r2SCAN+rVV10 gives wurtzite AlN with Li on 12.5% of the cation sites and P on 12.5% of the cation sites (stress-free, one quasi-random Al36Li6P6N48 cell, single domain) (remark: not checked against measurements) a 33 component of the piezoelectric stress tensor e of 1.55 C/m², a 31 component of the piezoelectric stress tensor e of -0.60 C/m², a 15 component of the piezoelectric stress tensor e of -0.34 C/m² and an effective thin-film piezoelectric coefficient e31,f of -1.17 C/m².
HSE06 gives wurtzite Al0.67Sc0.33N with C on 2.08% of the anion sites and O on 2.08% of the anion sites (stress-free, one quasi-random Al32Sc16CN46O cell, single domain) (remark: not checked against measurements) a 33 component of the piezoelectric stress tensor e of 2.54 C/m², a 31 component of the piezoelectric stress tensor e of -0.73 C/m², a 15 component of the piezoelectric stress tensor e of -0.23 C/m² and an effective thin-film piezoelectric coefficient e31,f of -2.35 C/m².
LDA predicts that HfO2 (polar orthorhombic, No. 29) doped with Sc and P on 9.38% and 9.38% of the cation sites respectively (stress-free, one Hf26Sc3P3O64 SQS, monodomain, 1 = long axis, 3 = polarization direction with fluorite as the nonpolar reference) (remark: not checked against measurements; functionals disagree widely) has a 33 component of the piezoelectric stress tensor e of -0.43 C/m².
HSE06 predicts that wurtzite ZnO alloyed with Cd at 41.7% of the cation sites (zero stress, one Zn28Cd20O48 special quasirandom structure (SQS), single-domain) (remark: not checked against measurements) has a 33 component of the piezoelectric stress tensor e of 1.27 C/m², a 31 component of the piezoelectric stress tensor e of -0.56 C/m², a 15 component of the piezoelectric stress tensor e of -0.45 C/m² and an effective thin-film piezoelectric coefficient e31,f of -1.29 C/m².
LDA gives polar orthorhombic HfO2 (space group Pca2₁) ((001) film, +2% biaxial strain, single domain, axis 1 = long axis, axis 3 ∥ P (fluorite reference)) (remark: not checked against measurements) a 33 component of the piezoelectric stress tensor e of -2.03 C/m², a 31 component of the piezoelectric stress tensor e of -2.21 C/m², a 32 component of the piezoelectric stress tensor e of -1.58 C/m², a 15 component of the piezoelectric stress tensor e of -0.43 C/m² and a 24 component of the piezoelectric stress tensor e of 0.55 C/m².
HSE06 predicts that hexagonal wurtzite Al0.67Sc0.33N with a cation-site Zn fraction of 4.17% and an anion-site O fraction of 4.17% (zero stress, one Al30Sc16Zn2N46O2 special quasirandom structure (SQS), single-domain) (remark: not checked against measurements) has a 33 component of the piezoelectric stress tensor e of 2.91 C/m², a 31 component of the piezoelectric stress tensor e of -0.73 C/m², a 15 component of the piezoelectric stress tensor e of -0.22 C/m² and an effective thin-film piezoelectric coefficient e31,f of -2.77 C/m².
r2SCAN predicts that wurtzite AlN with Sc on 8.33% of the cation sites ((0001) film at -1% biaxial strain, one quasi-random Al44Sc4N48 cell, single domain) (remark: not checked against measurements) has a 33 component of the piezoelectric stress tensor e of 1.47 C/m², a 31 component of the piezoelectric stress tensor e of -0.67 C/m², a 15 component of the piezoelectric stress tensor e of -0.36 C/m² and an effective thin-film piezoelectric coefficient e31,f of -1.15 C/m².
r2SCAN predicts that polar orthorhombic (Pca21) HfO2 with Sb on 18.8% of the cation sites and compensating vacancies on 4.69% of the O sites (stress-free, one Hf26Sb6O61 SQS, monodomain, 1 = long axis, 3 = polarization direction with fluorite as the nonpolar reference) (remark: not checked against measurements) has a 33 component of the piezoelectric stress tensor e of -1.07 C/m², a 31 component of the piezoelectric stress tensor e of -2.11 C/m², a 32 component of the piezoelectric stress tensor e of -1.44 C/m², a 15 component of the piezoelectric stress tensor e of -0.53 C/m² and a 24 component of the piezoelectric stress tensor e of 0.32 C/m².
r2SCAN gives polar orthorhombic (Pca21) ZrO2 with Sr on 6.25% of the cation sites and compensating vacancies on 3.12% of the O sites ((111) thin film under 0% epitaxial strain, equal biaxial, one Zr30Sr2O62 SQS supercell, single-domain, Cartesian 1 along the longest lattice vector of the polar cell, 3 along +P with fluorite as the zero of polarization) (remark: not checked against measurements) a 33 component of the piezoelectric stress tensor e of -1.36 C/m², a 31 component of the piezoelectric stress tensor e of -1.43 C/m², a 32 component of the piezoelectric stress tensor e of -2.09 C/m², a 15 component of the piezoelectric stress tensor e of -0.40 C/m² and a 24 component of the piezoelectric stress tensor e of 0.56 C/m².
LDA gives wurtzite AlN:O with 6.25% anion-site substitution and 2.08% of cation sites vacant for charge compensation ((0001) film at +1% biaxial strain, Al47N45O3 cell, single domain) (remark: not checked against measurements) a 33 component of the piezoelectric stress tensor e of 1.82 C/m², a 31 component of the piezoelectric stress tensor e of -0.68 C/m², a 15 component of the piezoelectric stress tensor e of -0.30 C/m² and an effective thin-film piezoelectric coefficient e31,f of -1.30 C/m².
r2SCAN+rVV10 predicts that polar orthorhombic (Pca21) HfO2 with N on 9.38% of the anion sites and compensating vacancies on 4.69% of the O sites (mechanically free, Hf32O55N6 cell, monodomain, long axis as 1, polarization as 3, sign of P taken from the fluorite reference) (remark: not checked against measurements) has a 33 component of the piezoelectric stress tensor e of -0.19 C/m², a 31 component of the piezoelectric stress tensor e of -0.65 C/m², a 32 component of the piezoelectric stress tensor e of -0.87 C/m², a 15 component of the piezoelectric stress tensor e of 0.03 C/m² and a 24 component of the piezoelectric stress tensor e of 0.73 C/m².
LDA predicts that polar orthorhombic (Pca21) ZrO2 with Er on 6.25% of the cation sites and compensating vacancies on 1.56% of the O sites ((111) thin film under 0% epitaxial strain, equal biaxial, one Zr30Er2O63 SQS supercell, single-domain, Cartesian 1 along the longest lattice vector of the polar cell, 3 along +P with fluorite as the zero of polarization) (remark: not checked against measurements) has a 33 component of the piezoelectric stress tensor e of -1.53 C/m², a 31 component of the piezoelectric stress tensor e of -0.68 C/m², a 32 component of the piezoelectric stress tensor e of -1.58 C/m², a 15 component of the piezoelectric stress tensor e of -0.07 C/m² and a 24 component of the piezoelectric stress tensor e of 0.79 C/m².
HSE06 predicts that Li and Nb co-doped wurtzite GaN (16.7% and 16.7% of cation sites, respectively) (zero stress, one Ga32Li8Nb8N48 special quasirandom structure (SQS), single-domain) (remark: not checked against measurements) has a 33 component of the piezoelectric stress tensor e of 0.77 C/m², a 31 component of the piezoelectric stress tensor e of -0.34 C/m², a 15 component of the piezoelectric stress tensor e of -0.17 C/m² and an effective thin-film piezoelectric coefficient e31,f of -0.67 C/m².
LDA gives wurtzite AlN with Ca on 8.33% of the cation sites and Si on 8.33% of the cation sites ((0001) film at +3% biaxial strain, one quasi-random Al40Ca4Si4N48 cell, single domain) (remark: not checked against measurements) a 33 component of the piezoelectric stress tensor e of 2.31 C/m², a 31 component of the piezoelectric stress tensor e of -0.47 C/m², a 15 component of the piezoelectric stress tensor e of -0.20 C/m² and an effective thin-film piezoelectric coefficient e31,f of -1.54 C/m².
LDA gives polar orthorhombic (Pca21) ZrO2 with Ba on 6.25% of the cation sites and compensating vacancies on 3.12% of the O sites ((001) thin film under -2% epitaxial strain, equal biaxial, one Zr30Ba2O62 SQS supercell, single-domain, Cartesian 1 along the longest lattice vector of the polar cell, 3 along +P with fluorite as the zero of polarization) (remark: not checked against measurements; functionals disagree widely) a 33 component of the piezoelectric stress tensor e of -1.48 C/m².
r2SCAN+rVV10 predicts that Pca2₁ ZrO2 with 12.5% Ti on the cation sites ((001) thin film under 0% epitaxial strain, equal biaxial, one Zr28Ti4O64 SQS supercell, single-domain, Cartesian 1 along the longest lattice vector of the polar cell, 3 along +P with fluorite as the zero of polarization) (remark: not checked against measurements) has a 33 component of the piezoelectric stress tensor e of -2.87 C/m², a 31 component of the piezoelectric stress tensor e of -4.31 C/m², a 32 component of the piezoelectric stress tensor e of -3.35 C/m², a 15 component of the piezoelectric stress tensor e of -0.52 C/m² and a 24 component of the piezoelectric stress tensor e of 0.64 C/m².
PBEsol gives wurtzite AlN with Be on 8.33% of the cation sites and Si on 8.33% of the cation sites (stress-free, one quasi-random Al40Be4Si4N48 cell, single domain) (remark: not checked against measurements) a 33 component of the piezoelectric stress tensor e of 1.52 C/m², a 31 component of the piezoelectric stress tensor e of -0.60 C/m², a 15 component of the piezoelectric stress tensor e of -0.30 C/m² and an effective thin-film piezoelectric coefficient e31,f of -1.07 C/m².
LDA predicts that wurtzite GaN with La on 33.3% of the cation sites ((0001) film at -3% biaxial strain, one quasi-random Ga32La16N48 cell, single domain) (remark: not checked against measurements; functionals disagree widely) has a 33 component of the piezoelectric stress tensor e of -0.02 C/m².
r2SCAN predicts that Pca2₁ Hf0.5Zr0.5O2 with 6.25% Ti on the cation sites ((111) thin film under +2% epitaxial strain, equal biaxial, one Hf15Zr15Ti2O64 SQS supercell, single-domain, Cartesian 1 along the longest lattice vector of the polar cell, 3 along +P with fluorite as the zero of polarization) (remark: not checked against measurements) has a 33 component of the piezoelectric stress tensor e of -2.07 C/m², a 31 component of the piezoelectric stress tensor e of -4.22 C/m², a 32 component of the piezoelectric stress tensor e of -2.42 C/m², a 15 component of the piezoelectric stress tensor e of -0.81 C/m² and a 24 component of the piezoelectric stress tensor e of 0.58 C/m².
PBEsol gives polar orthorhombic (Pca21) Hf0.5Zr0.5O2 with Ca on 3.12% of the cation sites and compensating vacancies on 1.56% of the O sites ((001) thin film under -2% epitaxial strain, equal biaxial, one Zr16Hf15CaO63 SQS supercell, single-domain, Cartesian 1 along the longest lattice vector of the polar cell, 3 along +P with fluorite as the zero of polarization) (remark: not checked against measurements; functionals disagree widely) a 33 component of the piezoelectric stress tensor e of -0.71 C/m².
LDA gives wurtzite GaN alloyed with Sc at 33.3% of the cation sites (single-domain (0001) epitaxial film, 0% biaxial strain, alloy modeled by one Ga32Sc16N48 SQS) (remark: not checked against measurements) a 33 component of the piezoelectric stress tensor e of 1.83 C/m², a 31 component of the piezoelectric stress tensor e of -0.58 C/m², a 15 component of the piezoelectric stress tensor e of -0.28 C/m² and an effective thin-film piezoelectric coefficient e31,f of -1.62 C/m².
PBEsol gives wurtzite GaN alloyed with Lu at 4.17% of the cation sites (zero stress, one Ga46Lu2N48 special quasirandom structure (SQS), single-domain) (remark: not checked against measurements) a 33 component of the piezoelectric stress tensor e of 0.83 C/m², a 31 component of the piezoelectric stress tensor e of -0.44 C/m², a 15 component of the piezoelectric stress tensor e of -0.29 C/m² and an effective thin-film piezoelectric coefficient e31,f of -0.67 C/m².
r2SCAN gives wurtzite GaN alloyed with B at 16.7% of the cation sites (single-domain (0001) epitaxial film, +2% biaxial strain, alloy modeled by one Ga40B8N48 SQS) (remark: not checked against measurements) a 33 component of the piezoelectric stress tensor e of 0.88 C/m², a 31 component of the piezoelectric stress tensor e of -0.07 C/m², a 15 component of the piezoelectric stress tensor e of -0.06 C/m² and an effective thin-film piezoelectric coefficient e31,f of -0.28 C/m².
PBEsol predicts that Ca and Zr co-doped wurtzite AlN (16.7% and 16.7% of cation sites, respectively) (single-domain (0001) epitaxial film, -1% biaxial strain, alloy modeled by one Al32Ca8Zr8N48 SQS) (remark: not checked against measurements) has a 33 component of the piezoelectric stress tensor e of 1.69 C/m², a 31 component of the piezoelectric stress tensor e of -0.81 C/m², a 15 component of the piezoelectric stress tensor e of -0.42 C/m² and an effective thin-film piezoelectric coefficient e31,f of -1.72 C/m².
LDA gives wurtzite-structure BeO (stress-free, single domain) (remark: not checked against measurements) a 33 component of the piezoelectric stress tensor e of 0.45 C/m², a 31 component of the piezoelectric stress tensor e of -0.26 C/m², a 15 component of the piezoelectric stress tensor e of -0.11 C/m² and an effective thin-film piezoelectric coefficient e31,f of -0.35 C/m².
r2SCAN predicts that polar orthorhombic (Pca21) ZrO2 with Sr on 3.12% of the cation sites and compensating vacancies on 1.56% of the O sites ((111) thin film under +2% epitaxial strain, equal biaxial, one Zr31SrO63 SQS supercell, single-domain, Cartesian 1 along the longest lattice vector of the polar cell, 3 along +P with fluorite as the zero of polarization) (remark: not checked against measurements) has a 33 component of the piezoelectric stress tensor e of -1.37 C/m², a 31 component of the piezoelectric stress tensor e of -2.60 C/m², a 32 component of the piezoelectric stress tensor e of -2.16 C/m², a 15 component of the piezoelectric stress tensor e of -0.50 C/m² and a 24 component of the piezoelectric stress tensor e of 0.63 C/m².
r2SCAN+rVV10 predicts that polar orthorhombic (Pca21) Hf0.5Zr0.5O2 with Sc on 6.25% of the cation sites and compensating vacancies on 1.56% of the O sites ((001) thin film under 0% epitaxial strain, equal biaxial, one Hf15Zr15Sc2O63 SQS supercell, single-domain, Cartesian 1 along the longest lattice vector of the polar cell, 3 along +P with fluorite as the zero of polarization) (remark: not checked against measurements) has a 33 component of the piezoelectric stress tensor e of -1.31 C/m², a 31 component of the piezoelectric stress tensor e of -1.31 C/m², a 32 component of the piezoelectric stress tensor e of -1.50 C/m², a 15 component of the piezoelectric stress tensor e of -0.19 C/m² and a 24 component of the piezoelectric stress tensor e of 0.66 C/m².
r2SCAN gives wurtzite GaN with Zn on 16.7% of the cation sites and Si on 16.7% of the cation sites ((0001) film at -2% biaxial strain, one quasi-random Ga32Zn8Si8N48 cell, single domain) (remark: not checked against measurements) a 33 component of the piezoelectric stress tensor e of 0.44 C/m², a 31 component of the piezoelectric stress tensor e of -0.60 C/m², a 15 component of the piezoelectric stress tensor e of -0.38 C/m² and an effective thin-film piezoelectric coefficient e31,f of -0.71 C/m².
r2SCAN+rVV10 gives polar orthorhombic (Pca21) HfO2 with Al on 12.5% of the cation sites and compensating vacancies on 3.12% of the O sites ((001) thin film under 0% epitaxial strain, equal biaxial, one Hf28Al4O62 SQS supercell, single-domain, Cartesian 1 along the longest lattice vector of the polar cell, 3 along +P with fluorite as the zero of polarization) (remark: not checked against measurements; a more distorted form of the stress-free polar phase is lower) a 33 component of the piezoelectric stress tensor e of -2.47 C/m², a 31 component of the piezoelectric stress tensor e of -2.40 C/m², a 32 component of the piezoelectric stress tensor e of -1.74 C/m², a 15 component of the piezoelectric stress tensor e of -0.22 C/m² and a 24 component of the piezoelectric stress tensor e of 0.44 C/m².
PBEsol gives polar orthorhombic (Pca21) HfO2 with Al on 6.25% of the cation sites and compensating vacancies on 1.56% of the O sites ((111) thin film under 0% epitaxial strain, equal biaxial, one Hf30Al2O63 SQS supercell, single-domain, Cartesian 1 along the longest lattice vector of the polar cell, 3 along +P with fluorite as the zero of polarization) (remark: not checked against measurements) a 33 component of the piezoelectric stress tensor e of -1.52 C/m², a 31 component of the piezoelectric stress tensor e of -1.97 C/m², a 32 component of the piezoelectric stress tensor e of -1.62 C/m², a 15 component of the piezoelectric stress tensor e of -0.42 C/m² and a 24 component of the piezoelectric stress tensor e of 0.83 C/m².
r2SCAN+rVV10 predicts that polar orthorhombic (Pca2_1) ZrO2, Gd on 12.5% of cation sites, Ti on 6.25% of cation sites, compensating O vacancies on 3.12% of O sites (stress-free, one Zr26Gd4Ti2O62 SQS, monodomain, 1 = long axis, 3 = polarization direction with fluorite as the nonpolar reference) (remark: not checked against measurements; the polar phase is strongly distorted) has a 33 component of the piezoelectric stress tensor e of -0.67 C/m², a 31 component of the piezoelectric stress tensor e of -0.56 C/m², a 32 component of the piezoelectric stress tensor e of -0.60 C/m², a 15 component of the piezoelectric stress tensor e of 0.05 C/m² and a 24 component of the piezoelectric stress tensor e of 0.77 C/m².
PBEsol gives Hf0.5Zr0.5O2 (polar orthorhombic, No. 29) doped with Sc and W on 6.25% and 3.12% of the cation sites respectively (stress-free, one Zr15Hf14Sc2WO64 SQS, monodomain, 1 = long axis, 3 = polarization direction with fluorite as the nonpolar reference) (remark: not checked against measurements) a 33 component of the piezoelectric stress tensor e of -1.50 C/m², a 31 component of the piezoelectric stress tensor e of -1.85 C/m², a 32 component of the piezoelectric stress tensor e of -1.66 C/m², a 15 component of the piezoelectric stress tensor e of -0.30 C/m² and a 24 component of the piezoelectric stress tensor e of 0.70 C/m².